DFT results

Calculations on a (001) slab of BaCaBi [I4/mmm] with PBE yield a surface energy per unit area of 0.2 J m⁻².
With r²SCAN+rVV10, we obtain for the (01-12) surface of CdSn2Cl6 [R-3m] a surface energy per unit area of 0.2 J m⁻².
With r²SCAN+rVV10, we obtain for a (100) slab of RhSeF [C2/m] a surface energy per unit area of 0.2 J m⁻².
Calculations on a (11-21) slab of sederholmite (nickel monoselenide) with r2SCAN (remark: may be polar) yield a surface energy per unit area of 0.8 J m⁻².
Calculations on a (001) slab of KCu4Se3 [P4/mmm] with PBE yield a surface energy per unit area of 0.2 J m⁻².
Calculations on a (010) slab of KNb2Se4 [Pmm2] (another cut) with r2SCAN yield a surface energy per unit area of 0.5 J m⁻².
Calculations on the (10-17) surface of Ba3PdO [R-3c] with r²SCAN+rVV10 (remark: perhaps lowered by a distortion) yield a surface energy per unit area of 0.6 J m⁻².
With r2SCAN, we obtain for a (10-12) slab of ScCuSn [P6_3mc] a surface energy per unit area of 1.3 J m⁻².
With r²SCAN+rVV10, we obtain for a (001) slab of beryllium dihydroxide [P-4m2] a surface energy per unit area of 0.4 J m⁻².
Calculations on a (010) slab of Ca3Au4 [Immm] with PBE yield a surface energy per unit area of 0.5 J m⁻².
With r2SCAN, we obtain for a (10-10) slab of lithium barium orthophosphate [P6_3] a surface energy per unit area of 0.8 J m⁻².
Calculations on the (201) surface of ThN2H2 [Pnma] with r²SCAN+rVV10 yield a surface energy per unit area of 0.7 J m⁻².
Calculations on a (331) slab of La2PtAu [Fm-3m] with r²SCAN+rVV10 yield a surface energy per unit area of 1.0 J m⁻².
Calculations on a (11-20) slab of 1T'''-moly disulfide with r²SCAN+rVV10 yield a surface energy per unit area of 0.7 J m⁻².
With r²SCAN+rVV10, we obtain for a (100) slab of niobium oxide trichloride [P-42_1m] a surface energy per unit area of 0.2 J m⁻².
Calculations on a (001) slab of CsFe2P2 [I4/mmm] (another cut, no spin) with PBE yield a surface energy per unit area of 0.6 J m⁻².
Calculations on a (10-1) slab of Na3TaI2F6 [P-1] with r²SCAN+rVV10 yield a surface energy per unit area of 0.2 J m⁻².
With r2SCAN, we obtain for the (10-11) surface of Ti2CuN [P63/mmc] a surface energy per unit area of 1.9 J m⁻².
Calculations on a (10-10) slab of LaRu3B2 [P6/mmm] with PBE yield a surface energy per unit area of 2.0 J m⁻².
With r2SCAN, we obtain for a (10-11) slab of NiPtGe [P-62m] (no spin) a surface energy per unit area of 1.4 J m⁻².
With r²SCAN+rVV10, we obtain for the (001) surface of CsLaBe4N4 [P4/nbm] a surface energy per unit area of 0.5 J m⁻².
Calculations on a (110) slab of zirconium oxide sulfide [P2_13] with r2SCAN yield a surface energy per unit area of 0.9 J m⁻².
Calculations on a (001) slab of BaRh4Al2As2 [I4/mmm] with r2SCAN yield a surface energy per unit area of 0.6 J m⁻².
Calculations on the (0001) surface of LuAuSn [P-6m2] with r²SCAN+rVV10 yield a surface energy per unit area of 1.3 J m⁻².
Calculations on a (10-13) slab of CaAlSi [P6_3/mmc] with r2SCAN yield a surface energy per unit area of 0.9 J m⁻².
Calculations on a (110) slab of AcPtSb [F-43m] with r2SCAN (remark: perhaps lowered by a distortion) yield a surface energy per unit area of 0.7 J m⁻².
With PBE, we obtain for a (10-17) slab of NiPt2B2 [R-3m] (no spin) a surface energy per unit area of 1.2 J m⁻².
Calculations on a (211) slab of B2 HfOs with r2SCAN yield a surface energy per unit area of 3.1 J m⁻².
Calculations on the (203) surface of Tl2SnO3 [C2/m] with vdW-DF-cx yield a surface energy per unit area of 0.2 J m⁻².
With PBE, we obtain for a (001) slab of BaRu2Ge2 [I4/mmm] (another cut) a surface energy per unit area of 0.8 J m⁻².
With r2SCAN, we obtain for a (100) slab of PdAsS [P2_13] a surface energy per unit area of 0.5 J m⁻².
Calculations on the (010) surface of K3HfBeP3 [Pmn21] with r²SCAN+rVV10 yield a surface energy per unit area of 0.2 J m⁻².